Computed values

W substituting for Cu at the (112)[1-10] symmetric tilt grain boundary in θ-CuAl2, one solute atom per 0.83 nm²; r2SCAN meta-GGA (remark: not checked against measurements); segregation energy from a substitutional site in bulk CuAl2 (negative if bound) (most stable site): -1.02 eV